Computed values

r²SCAN run on a-InGaZnO₄, O atom (neighbours Ga at 1.89 Å (which has 5 O), Zn at 2.11 Å (4 O), In at 2.18 Å (6 O), In at 2.20 Å (6 O)), defect-free, quenched sample 4 (remark: not checked against measurements; a learned potential made the glass) finished: initial-state chemical shift of the O 1s binding energy from its mean in the defect-free film = -0.32 eV
r²SCAN run on a-InGaZnO (In:Ga:Zn = 3:1:2), O atom (bonded to 2 In, 1 Ga and 1 Zn; 3.45 Å from the defect) at interstitial H (charge -1; as H on metal; nearest metals Zn at 1.6 Å, Zn at 1.7 Å, Ga at 3.1 Å, In at 3.3 Å and In at 3.3 Å) (remark: not checked against measurements; a learned potential made the glass; usually not the lowest form at this charge; without the cell's charged background, about 0.2 eV higher per unit of positive charge; with the core hole its sign may differ) finished: initial-state chemical shift of the O 1s binding energy from its mean in the defect-free film = 0.17 eV, change in the atom's initial-state O 1s binding energy on introducing the defect = -0.01 eV
r²SCAN run on a-InGaZnO (In:Ga:Zn = 2:1:1), O atom (bonded to 2 Ga and 2 Zn; 2.82 Å from the defect) at an O vacancy holding one H (charge +1; as H on metal; the missing O was bonded to 1 In and 2 Ga; nearest metals In at 1.9 Å, Ga at 2.4 Å, Ga at 2.7 Å, Zn at 3.2 Å and Zn at 3.3 Å) (remark: not checked against measurements; a learned potential made the glass; without the cell's charged background, about 0.2 eV higher per unit of positive charge; with the core hole its sign may differ) finished: initial-state chemical shift of the O 1s binding energy from its mean in the defect-free film = 0.68 eV, change in the atom's initial-state O 1s binding energy on introducing the defect = 0.19 eV
r²SCAN run on amorphous oxide of Ga and Zn in the atomic ratio 1:1, O atom (bonded to 2 Ga and 1 Zn; 3.30 Å from the defect) at interstitial H (charge -1; as a hydroxyl; nearest metals Ga at 2.2 Å, Ga at 2.4 Å, Zn at 2.4 Å, Zn at 2.6 Å and Zn at 2.7 Å) (remark: not checked against measurements; a learned potential made the glass; metals trap two of the electrons, and in HSE06 such forms are almost never as stable as charge +1; includes a lasting rearrangement of the glass; without the cell's charged background, about 0.2 eV higher per unit of positive charge; with the core hole its sign may differ) finished: initial-state chemical shift of the O 1s binding energy from its mean in the defect-free film = 0.09 eV, change in the atom's initial-state O 1s binding energy on introducing the defect = 0.01 eV
r²SCAN run on amorphous In-Ga-Zn oxide (In:Ga:Zn = 5:1:6), O atom (neighbours In at 2.13 Å (which has 6 O), In at 2.17 Å (5 O), In at 2.18 Å (5 O), In at 2.23 Å (6 O)), defect-free, quenched sample 1 (remark: not checked against measurements; a learned potential made the glass) finished: initial-state chemical shift of the O 1s binding energy from its mean in the defect-free film = 0.12 eV
r²SCAN run on a-In₂O₃, O atom (neighbours In at 2.16 Å (which has 5 O), In at 2.20 Å (5 O), In at 2.22 Å (5 O), In at 2.28 Å (6 O); 2.6 Å from the defect) at an O vacancy (charge +2; the missing O was bonded to 3 In; nearest metals In at 2.2 Å, In at 2.6 Å, In at 2.7 Å, In at 3.4 Å and In at 3.7 Å) (remark: not checked against measurements; a learned potential made the glass; includes a lasting rearrangement of the glass; without the cell's charged background, about 0.2 eV higher per unit of positive charge; with the core hole its sign may differ) finished: initial-state chemical shift of the O 1s binding energy from its mean in the defect-free film = 0.97 eV, change in the atom's initial-state O 1s binding energy on introducing the defect = 0.66 eV
r²SCAN run on a-InGaZnO (In:Ga:Zn = 1:3:6), O atom (bonded to 2 In and 1 Zn; 3.24 Å from the defect) at an O vacancy (charge 0; the missing O was bonded to 1 Ga and 3 Zn; nearest metals Zn at 1.5 Å, Ga at 1.5 Å, Zn at 2.0 Å, Zn at 2.3 Å and Zn at 3.4 Å) (remark: not checked against measurements; a learned potential made the glass; with the core hole its sign may differ) finished: initial-state chemical shift of the O 1s binding energy from its mean in the defect-free film = 0.02 eV, change in the atom's initial-state O 1s binding energy on introducing the defect = 0.23 eV
r²SCAN run on a-InGaZnO (In:Ga:Zn = 1:3:2), O atom (bonded to 1 In, 2 Ga and 1 Zn; 2.40 Å from the defect) at an O vacancy holding two H (charge +2; as one H on metal and a hydroxyl; the missing O was bonded to 2 In and 1 Ga; nearest metals Ga at 1.9 Å, In at 2.1 Å, In at 2.2 Å, Ga at 3.2 Å and Ga at 3.2 Å) (remark: not checked against measurements; a learned potential made the glass; without the cell's charged background, about 0.2 eV higher per unit of positive charge; with the core hole its sign may differ) finished: initial-state chemical shift of the O 1s binding energy from its mean in the defect-free film = 0.86 eV, change in the atom's initial-state O 1s binding energy on introducing the defect = 0.68 eV
r²SCAN run on amorphous In-Zn oxide (In:Zn = 1:1), O atom (bonded to 2 In and 2 Zn; 3.37 Å from the defect) at an O vacancy (charge 0; the missing O was bonded to 2 In and 1 Zn; nearest metals In at 1.7 Å, Zn at 1.7 Å, In at 1.8 Å, Zn at 3.4 Å and Zn at 3.5 Å) (remark: not checked against measurements; a learned potential made the glass; with the core hole its sign may differ) finished: initial-state chemical shift of the O 1s binding energy from its mean in the defect-free film = -0.22 eV, change in the atom's initial-state O 1s binding energy on introducing the defect = -0.08 eV
r²SCAN run on a-InGaZnO (In:Ga:Zn = 2:1:2), O atom (bonded to 3 In; 3.14 Å from the defect) at an O vacancy (charge 0; the missing O was bonded to 1 In, 1 Ga and 2 Zn; nearest metals Zn at 1.5 Å, Ga at 1.7 Å, In at 1.9 Å, Zn at 2.6 Å and Zn at 3.6 Å) (remark: not checked against measurements; a learned potential made the glass; with the core hole its sign may differ) finished: initial-state chemical shift of the O 1s binding energy from its mean in the defect-free film = -0.66 eV, change in the atom's initial-state O 1s binding energy on introducing the defect = -0.10 eV
r²SCAN run on a-Ga₂O₃, O atom (bonded to 3 Ga; 3.03 Å from the defect) at an O vacancy (charge +2; the missing O was bonded to 3 Ga; nearest metals Ga at 2.3 Å, Ga at 2.4 Å, Ga at 2.7 Å, Ga at 3.0 Å and Ga at 3.3 Å) (remark: not checked against measurements; a learned potential made the glass; without the cell's charged background, about 0.2 eV higher per unit of positive charge; with the core hole its sign may differ) finished: initial-state chemical shift of the O 1s binding energy from its mean in the defect-free film = 0.58 eV, change in the atom's initial-state O 1s binding energy on introducing the defect = 0.75 eV
r²SCAN run on a-InGaZnO (In:Ga:Zn = 1:1:2), O atom (bonded to 1 In, 1 Ga and 1 Zn; 3.51 Å from the defect) at interstitial H (charge +1; as a hydroxyl; nearest metals Ga at 2.4 Å, Ga at 2.6 Å, In at 2.8 Å, Zn at 3.1 Å and In at 3.3 Å) (remark: not checked against measurements; a learned potential made the glass; without the cell's charged background, about 0.2 eV higher per unit of positive charge; with the core hole its sign may differ) finished: initial-state chemical shift of the O 1s binding energy from its mean in the defect-free film = -0.28 eV, change in the atom's initial-state O 1s binding energy on introducing the defect = 0.00 eV
r²SCAN run on a-InGaZnO (In:Ga:Zn = 10:1:1), O atom (bonded to 3 In; 3.31 Å from the defect) at an O vacancy (charge +2; the missing O was bonded to 4 In; nearest metals In at 2.2 Å, In at 2.5 Å, In at 2.6 Å, In at 2.6 Å and In at 3.7 Å) (remark: not checked against measurements; a learned potential made the glass; without the cell's charged background, about 0.2 eV higher per unit of positive charge; with the core hole its sign may differ) finished: initial-state chemical shift of the O 1s binding energy from its mean in the defect-free film = -0.04 eV, change in the atom's initial-state O 1s binding energy on introducing the defect = -0.02 eV
r²SCAN run on a-InGaZnO (In:Ga:Zn = 1:2:1), O atom (neighbours In at 2.05 Å (which has 6 O), In at 2.10 Å (5 O), In at 2.19 Å (6 O), In at 2.28 Å (5 O)), defect-free, quenched sample 3 (remark: not checked against measurements; a learned potential made the glass) finished: initial-state chemical shift of the O 1s binding energy from its mean in the defect-free film = -0.03 eV
r²SCAN run on a-InGaZnO (In:Ga:Zn = 3:1:1), O atom (bonded to 4 In; 3.91 Å from the defect) at interstitial H (charge +1; as a hydroxyl; nearest metals In at 2.4 Å, In at 2.5 Å, In at 2.6 Å, Ga at 3.1 Å and In at 3.1 Å) (remark: not checked against measurements; a learned potential made the glass; without the cell's charged background, about 0.2 eV higher per unit of positive charge; with the core hole its sign may differ) finished: initial-state chemical shift of the O 1s binding energy from its mean in the defect-free film = 0.03 eV, change in the atom's initial-state O 1s binding energy on introducing the defect = 0.11 eV
r²SCAN run on amorphous In-Ga-Zn oxide (In:Ga:Zn = 2:2:1), O atom (bonded to 1 In, 1 Ga and 2 Zn; 3.61 Å from the defect) at interstitial H (charge +1; as a hydroxyl; nearest metals Ga at 2.4 Å, In at 2.5 Å, Ga at 2.5 Å, Zn at 2.6 Å and Ga at 2.9 Å) (remark: not checked against measurements; a learned potential made the glass; without the cell's charged background, about 0.2 eV higher per unit of positive charge; with the core hole its sign may differ) finished: initial-state chemical shift of the O 1s binding energy from its mean in the defect-free film = 0.44 eV, change in the atom's initial-state O 1s binding energy on introducing the defect = 0.09 eV
r²SCAN run on amorphous oxide of In and Ga in the atomic ratio 1:1, O atom (bonded to 2 In and 1 Ga; 3.08 Å from the defect) at an O vacancy holding one H (charge +1; as H on metal; the missing O was bonded to 2 In and 1 Ga; nearest metals In at 1.8 Å, In at 2.0 Å, Ga at 2.8 Å, In at 3.6 Å and Ga at 3.7 Å) (remark: not checked against measurements; a learned potential made the glass; includes a lasting rearrangement of the glass; without the cell's charged background, about 0.2 eV higher per unit of positive charge; with the core hole its sign may differ) finished: initial-state chemical shift of the O 1s binding energy from its mean in the defect-free film = -0.54 eV, change in the atom's initial-state O 1s binding energy on introducing the defect = 0.09 eV
r²SCAN run on amorphous oxide of In and Zn in the atomic ratio 5:1, O atom (bonded to 3 In and 1 Zn; 2.85 Å from the defect) at an O vacancy holding one H (charge +1; as H on metal; the missing O was bonded to 3 In and 1 Zn; nearest metals In at 2.0 Å, Zn at 2.5 Å, In at 2.6 Å, In at 2.8 Å and In at 3.0 Å) (remark: not checked against measurements; a learned potential made the glass; without the cell's charged background, about 0.2 eV higher per unit of positive charge; with the core hole its sign may differ) finished: initial-state chemical shift of the O 1s binding energy from its mean in the defect-free film = 0.40 eV, change in the atom's initial-state O 1s binding energy on introducing the defect = 0.29 eV
r²SCAN run on a-InGaZnO (In:Ga:Zn = 4:2:3), O atom (bonded to 2 In and 1 Zn; 2.79 Å from the defect) at an O vacancy (charge +2; the missing O was bonded to 2 In and 2 Zn; nearest metals Zn at 2.3 Å, In at 2.5 Å, Zn at 2.6 Å, In at 3.1 Å and In at 3.3 Å) (remark: not checked against measurements; a learned potential made the glass; without the cell's charged background, about 0.2 eV higher per unit of positive charge; with the core hole its sign may differ) finished: initial-state chemical shift of the O 1s binding energy from its mean in the defect-free film = -0.13 eV, change in the atom's initial-state O 1s binding energy on introducing the defect = 0.20 eV
r²SCAN run on amorphous In-Ga oxide (In:Ga = 1:2), O atom (bonded to 2 In and 1 Ga; to 3 In and 1 Ga without the defect; 3.63 Å from the defect) at an O vacancy holding one H (charge +1; as H on metal; the missing O was bonded to 2 In and 1 Ga; nearest metals Ga at 1.9 Å, In at 2.2 Å, In at 2.4 Å, Ga at 3.0 Å and Ga at 3.4 Å) (remark: not checked against measurements; a learned potential made the glass; without the cell's charged background, about 0.2 eV higher per unit of positive charge; with the core hole its sign may differ) finished: initial-state chemical shift of the O 1s binding energy from its mean in the defect-free film = -0.85 eV, change in the atom's initial-state O 1s binding energy on introducing the defect = -0.47 eV
r²SCAN run on amorphous oxide of In and Ga in the atomic ratio 3:1, O atom (bonded to 2 In and 1 Ga; 2.97 Å from the defect) at interstitial H (charge -1; as H on metal; nearest metals In at 1.8 Å, In at 2.0 Å, Ga at 2.8 Å, In at 3.0 Å and Ga at 3.7 Å) (remark: not checked against measurements; a learned potential made the glass; usually not the lowest form at this charge; without the cell's charged background, about 0.2 eV higher per unit of positive charge; with the core hole its sign may differ) finished: initial-state chemical shift of the O 1s binding energy from its mean in the defect-free film = -0.30 eV, change in the atom's initial-state O 1s binding energy on introducing the defect = 0.05 eV
r²SCAN run on amorphous oxide of In and Zn in the atomic ratio 2:1, O atom (bonded to 3 In and 1 Zn; 2.99 Å from the defect) at an O vacancy (charge 0; the missing O was bonded to 3 In; nearest metals In at 1.7 Å, In at 1.8 Å, In at 2.8 Å, In at 3.3 Å and In at 3.7 Å) (remark: not checked against measurements; a learned potential made the glass; with the core hole its sign may differ) finished: initial-state chemical shift of the O 1s binding energy from its mean in the defect-free film = 0.04 eV, change in the atom's initial-state O 1s binding energy on introducing the defect = 0.08 eV